Simulation summary

DFT-r2SCAN gives Ba2AuIn3 (Cm) a ρ(300 K) of 124.2 μΩ-cm.
DFT-PBEsol predicts that Zr3Zn (I4/mmm) has a ρ(300 K) of 39.0 μΩ-cm.
DFT-PBEsol predicts that Ta5Rh (Cmmm) has a ρ(300 K) of 16.2 μΩ-cm.
DFT-r2SCAN predicts that Nb2Ta4Mo3 (P-3m1) has a ρ(300 K) of 12.7 μΩ-cm.
DFT-PBEsol gives Au3AgCu2 (P4/mmm) a ρ(300 K) of 2.9 μΩ-cm.
DFT-r2SCAN gives TiMoSb (I4mm) a ρ(300 K) of 59.0 μΩ-cm.
DFT-PBEsol gives Ti4InGeC2 (P-6m2) a ρ(300 K) of 18.8 μΩ-cm.
In the lab, Zr2Al (phase not stated) shows a resistivity of 80 μΩ cm (293 K). DFT-PBEsol gives Zr2Al (I4/mmm) a ρ(300 K) of 30.9 μΩ-cm.
DFT-r2SCAN gives Ti2PtAu (Cmmm) a ρ(300 K) of 22.5 μΩ-cm.
DFT-r2SCAN predicts that RhAuSn2 (P-3m1) has a ρ(300 K) of 12.2 μΩ-cm.
DFT-r2SCAN gives SrZn (Cmcm) (fixed SrAl cell) a ρ(300 K) of 30.4 μΩ-cm.
DFT-PBEsol predicts that TiCu4Al (Cmmm) has a ρ(300 K) of 18.2 μΩ-cm.